DFT results

Formula; Space group; System; Functional; Remark; Result
HfZrO4; Cmmm; interstitial Cr; HSE; -; "nearest-neighbour distance d_NN of Cr (neighbour: O), charge +4 1.81 Å; nearest-neighbour distance d_NN of Cr (neighbour: O), charge +3 1.90 Å; nearest-neighbour distance d_NN of Cr (neighbour: O), charge +2 1.96 Å; nearest-neighbour distance d_NN of Cr (neighbour: O), charge +1 1.97 Å; nearest-neighbour distance d_NN of Cr (neighbour: O), charge 0 2.03 Å"
beta-gallium(III) oxide; C2/m; interstitial Cr atom (Cr(i)); HSE; -; "nearest-neighbour distance d_NN of Cr (neighbour: O), charge +4 1.77 Å; nearest-neighbour distance d_NN of Cr (neighbour: O), charge +3 1.89 Å; nearest-neighbour distance d_NN of Cr (neighbour: O), charge +2 1.89 Å; nearest-neighbour distance d_NN of Cr (neighbour: O), charge +1 1.90 Å; nearest-neighbour distance d_NN of Cr (neighbour: O), charge 0 1.96 Å"
magnesia (MgO); -; interstitial Cr atom (Cr(i)); DD-RSH-CAM; the guest may have taken a host atom's site; nearest-neighbour distance d_NN of Cr (neighbour: O), charge +3 1.91 Å
cubic STO; Pm-3m; Sr-site Cr (Cr(Sr)); r²SCAN; -; "nearest-neighbour distance d_NN of Cr (neighbour: O), charge +4 1.54 Å; displacement of Cr from the lattice site in charge state +4 1.19 Å; nearest-neighbour distance d_NN of Cr (neighbour: O), charge +3 1.54 Å; displacement of Cr from the lattice site in charge state +3 1.15 Å; nearest-neighbour distance d_NN of Cr (neighbour: O), charge +1 1.89 Å; displacement of Cr from the lattice site in charge state +1 1.05 Å"
rutile germania; P42/mnm; Ge-site Cr (Cr(Ge)); HSE; this charge state isn't settled; "nearest-neighbour distance d_NN of Cr (neighbour: O), charge +1 1.84 Å; displacement of Cr from the lattice site in charge state +1 0.00 Å; nearest-neighbour distance d_NN of Cr (neighbour: O), charge 0 1.89 Å; displacement of Cr from the lattice site in charge state 0 0.00 Å; nearest-neighbour distance d_NN of Cr (neighbour: O), charge -1 1.95 Å; displacement of Cr from the lattice site in charge state -1 0.00 Å"
α-TeO2; P41212; Cr on Te's site; HSE; -; "nearest-neighbour distance d_NN of Cr (neighbour: O), charge +2 1.54 Å; displacement of Cr from the lattice site in charge state +2 0.44 Å; nearest-neighbour distance d_NN of Cr (neighbour: O), charge +1 1.62 Å; displacement of Cr from the lattice site in charge state +1 0.39 Å; nearest-neighbour distance d_NN of Cr (neighbour: O), charge 0 1.65 Å; displacement of Cr from the lattice site in charge state 0 0.36 Å"
rutile titania; -; Ti-site Cr (Cr(Ti)); HSE; -; "nearest-neighbour distance d_NN of Cr (neighbour: O), charge -1 1.98 Å; displacement of Cr from the lattice site in charge state -1 0.00 Å; nearest-neighbour distance d_NN of Cr (neighbour: O), charge -2 1.98 Å; displacement of Cr from the lattice site in charge state -2 0.00 Å"
indium gallium zinc oxide (ZnInGaO4); R3m; Ga-site Cr (Cr(Ga)); DD-RSH-CAM; -; "nearest-neighbour distance d_NN of Cr (neighbour: O), charge -1 2.02 Å; displacement of Cr from the lattice site in charge state -1 0.01 Å"